* rock-salt RbCl (Fm-3m): DFT-r2SCAN length of lattice vector a 6.614 angstrom, density ρ 2.776 g/cm^3, mean nearest-neighbour distance 3.307 angstrom; vs expt.: a = 6.581 Å (NaCl structure, 300 K), density = 2.76 g/cm³ (NaCl type)
* AgInCuSn (Pm), under 3 GPa pressure: DFT-PBEsol length of lattice vector a 5.424 angstrom, cell parameter along the b axis 4.205 angstrom, lattice parameter c 6.601 angstrom, density ρ 8.937 g/cm^3, mean nearest-neighbour distance 2.683 angstrom, distance from silver to the closest atom in its first coordination shell 2.657 angstrom
* V2NbN3 (P-6): DFT-r2SCAN length of lattice vector a 5.008 angstrom, lattice parameter c 2.786 angstrom, density ρ 6.498 g/cm^3, mean nearest-neighbour distance 1.958 angstrom, distance from niobium to the closest atom in its first coordination shell 2.136 angstrom, longest center-to-vertex distance in the Nb coordination polyhedron 2.136 angstrom
* Hf3Sn3N8 (R-3m), ε_biax = -2% in the (11-20) plane: DFT-PBEsol length of lattice vector a 6.323 angstrom, lattice parameter c 15.26 angstrom, density ρ 9.305 g/cm^3, mean nearest-neighbour distance 2.091 angstrom, distance from hafnium to the closest atom in its first coordination shell 2.150 angstrom, longest center-to-vertex distance in the Hf coordination polyhedron 2.168 angstrom
* AgLaNb2O7 (I-4m2), at 5 GPa: DFT-PBEsol length of lattice vector a 3.850 angstrom, lattice parameter c 20.50 angstrom, density ρ 5.950 g/cm^3, mean nearest-neighbour distance 2.009 angstrom, distance from oxygen to the closest atom in its first coordination shell 1.787 angstrom, longest center-to-vertex distance in the O coordination polyhedron 2.216 angstrom
* Pt2Pd2GeSi3 (Pm), -2% biaxial strain in the (001) plane: DFT-PBEsol length of lattice vector a 5.500 angstrom, cell parameter along the b axis 3.490 angstrom, lattice parameter c 6.156 angstrom, density ρ 10.68 g/cm^3, mean nearest-neighbour distance 2.428 angstrom, distance from platinum to the closest atom in its first coordination shell 2.414 angstrom
* RhCo3 (Cmmm): DFT-PBE length of lattice vector a 5.148 angstrom, cell parameter along the b axis 7.190 angstrom, lattice parameter c 2.593 angstrom, density ρ 9.679 g/cm^3, mean nearest-neighbour distance 2.563 angstrom, shortest interatomic distance involving Rh 2.563 angstrom
* Pb2SnZrO6 (P4/mmm), at 9 GPa: DFT-PBEsol length of lattice vector a 4.057 angstrom, lattice parameter c 8.038 angstrom, density ρ 9.042 g/cm^3, mean nearest-neighbour distance 2.177 angstrom, average distance from the Zr site to its 6 nearest neighbors 2.030 angstrom
* Mn2NiGaN (P4/mmm): DFT-PBEsol length of lattice vector a 3.713 angstrom, lattice parameter c 3.827 angstrom, density ρ 7.940 g/cm^3, mean nearest-neighbour distance 2.022 angstrom, distance from nitrogen to the closest atom in its first coordination shell 1.857 angstrom, longest center-to-vertex distance in the N coordination polyhedron 1.913 angstrom
* CO2 (P3221): DFT-PBEsol length of lattice vector a 4.028 angstrom, lattice parameter c 4.593 angstrom, density ρ 3.397 g/cm^3, mean nearest-neighbour distance 1.394 angstrom, distance from carbon to the closest atom in its first coordination shell 1.394 angstrom, longest center-to-vertex distance in the C coordination polyhedron 1.399 angstrom; vs expt.: CO2 (cubic, Pa-3): density = 1.56 g/cm³ (194 K)
* Na2LiClBr2 (P3m1), ε_biax = -3% in the (0001) plane: DFT-PBE length of lattice vector a 3.934 angstrom, lattice parameter c 10.24 angstrom, density ρ 3.002 g/cm^3, mean nearest-neighbour distance 2.800 angstrom, distance from chlorine to the closest atom in its first coordination shell 2.690 angstrom, longest center-to-vertex distance in the Cl coordination polyhedron 2.820 angstrom
* Pb2TiSnO6 (Pmm2), +1% [100] uniaxial strain: DFT-PBE length of lattice vector a 4.064 angstrom, cell parameter along the b axis 7.985 angstrom, lattice parameter c 4.261 angstrom, density ρ 8.131 g/cm^3, mean nearest-neighbour distance 2.063 angstrom, distance from lead to the closest atom in its first coordination shell 2.512 angstrom
* CrTiCN (R3m), -1% biaxial strain in the (0001) plane: DFT-PBEsol (remark: not the ground state) length of lattice vector a 2.930 angstrom, lattice parameter c 14.26 angstrom, density ρ 5.915 g/cm^3, mean nearest-neighbour distance 2.037 angstrom, distance from nitrogen to the closest atom in its first coordination shell 2.078 angstrom, longest center-to-vertex distance in the N coordination polyhedron 2.093 angstrom
* Ge2BiSbTe5 (Cm), ε_biax = +1% in the (010) plane: DFT-PBE length of lattice vector a 13.92 angstrom, cell parameter along the b axis 6.158 angstrom, lattice parameter c 9.826 angstrom, density ρ 6.102 g/cm^3, mean nearest-neighbour distance 2.850 angstrom, distance from tellurium to the closest atom in its first coordination shell 2.727 angstrom
* LaAgTa2O7 (I-4m2): DFT-PBEsol length of lattice vector a 3.880 angstrom, lattice parameter c 21.18 angstrom, density ρ 7.505 g/cm^3, mean nearest-neighbour distance 2.030 angstrom, distance from silver to the closest atom in its first coordination shell 2.314 angstrom, longest center-to-vertex distance in the Ag coordination polyhedron 2.314 angstrom
* ZrTe2 (P-3m1): PBE+D3(BJ) length of lattice vector a 3.878 angstrom, lattice parameter c 6.543 angstrom, density ρ 6.751 g/cm^3, mean nearest-neighbour distance 2.887 angstrom; vs expt.: a = 3.952, c = 6.66 Å (hexagonal), density = 6.38 g/cm³